Calculated properties

1. tetragonal potassium uranate [I4/mmm], (001) facet, 13.2 Å thick: r²SCAN+SOC ionization potential 3.6 eV
2. Sb4STe5, sheet: LDA ionization potential 5.0 eV
3. monoclinic Hf$_2$ZrTiSe$_8$ [P2], free-standing 2D crystal, 1L nanosheet: LDA ionization potential 5.8 eV
4. MgCd4Te5 [R3m], (11-20) surface, 6.9 Å film: PBEsol+D3 ionization potential 5.3 eV
5. Pb5SnS6 [C2/m], (010) surface, 12.5 Å film: HSE06 ionization potential 4.5 eV
6. monoclinic Cd$_3$O$_2$Cl$_2$ [P2$_1$/c], (001) facet, 11.9 Å thick: EV93 ionization potential 5.8 eV
7. HfV2O6 [C2/m], (110) surface, 12.9 Å film: AM05 ionization potential 4.3 eV
8. Cs2PbCl2Br2 [I4/mmm], (100) surface, 8.4 Å film: PBEsol ionization potential 5.3 eV
9. tetragonal aluminum nitride [P4$_2$/mnm], (110) facet, 9.4 Å thick: LDA ionization potential 5.8 eV [experiment: AlN (P63mc): ionisation energy = 9.5 eV (air-exposed epitaxial film, unchanged after sputter and anneal, synchrotron ARUPS)]
10. trigonal Sn$_2$NiF$_6$ [P$\bar{3}$], (10$\bar{1}$0) facet, 15.2 Å thick: r2SCAN ionization potential 6.4 eV
11. SnPt$_2$O$_6$, neutral platinum vacancy defect in a sheet, supercell size: 27 atoms: LDA (remark: doubtful) ionization potential 7.8 eV
12. Pb2Sn2SeTe3 [C2/m], (010) surface, 11.1 Å film: MS1 ionization potential 4.3 eV
13. tetragonal CsRbBr$_2$F$_2$ [I4mm], (100) facet, 8.3 Å thick: r²SCAN+D3(BJ) ionization potential 4.7 eV
14. rhombohedral Li$_2$TlAsI$_6$ [R$\bar{3}$], (11$\bar{2}$0) facet, 10.8 Å thick: PBEsol ionization potential 6.1 eV
15. rhombohedral RaGa$_2$Br$_6$ [R3], free-standing 2D crystal, 4-layer: mTASK (remark: doubtful) ionization potential 7.2 eV
16. Ba$_2$CaTeO$_6$, film, in (110) orientation,, ~12 Å thick, outermost O replaced by S: HISS+SOC ionization potential 5.6 eV
17. orthorhombic Mg$_2$CdSe$_2$Te [Cmc2$_1$], (100) facet, 19.6 Å thick: HLE16 ionization potential 7.2 eV
18. WMo$_2$Se$_4$Te$_2$, bismuth substitutional on selenium (site 2 of 4) in a sheet, substituted fraction x = 1/12: HSE06 (remark: doubtful) ionization potential 5.7 eV
19. tetragonal Ti$_2$GeO$_6$ [P4$_2$/mnm], (001) facet, 13.2 Å thick: LDA+U ionization potential 5.8 eV
20. trigonal Mg$_2$Cd$_2$S$_3$Te [P3m1], (11$\bar{2}$0) facet, 6.3 Å thick: sX-LDA ionization potential 6.1 eV
21. α-CsReO4 [I41/amd], (001) surface, 14.7 Å film: r²SCAN+rVV10 ionization potential 7.7 eV
22. trigonal CsVMo$_2$O$_8$ [P$\bar{3}$m1], (10$\bar{1}$0) facet, 9.8 Å thick: PBEsol ionization potential 4.4 eV
23. tetragonal CsTl$_2$NbTe$_4$ [I$\bar{4}$2m], (100) facet, 12.3 Å thick: r2SCAN ionization potential 5.3 eV
24. NaHClBr [Cm], (010) surface, 6.6 Å film: PBEsol+D3(BJ) ionization potential 6.3 eV